First-principles data

Q: What does DFT-PBEsol give for the band of the O-H stretch of weakly hydrogen-bonded OH bonded to Si (the lower in wavenumber of 2 such; 3 modes per cell) at the reacting site before the step O-SiMe3* + AlCl3 → O-AlCl2* + SiMe3Cl (earlier: SiMe3(NMe2) binds at O-H and loses NMe2 as HNMe2) on hydroxylated α-cristobalite SiO2(101) (single silanols, 4.9 OH/nm²) (1.6 nm² cell) (remark: such values missed their lab check in r2SCAN+rVV10)?
A: The intensity-weighted mean harmonic frequency is 3489 cm^-1.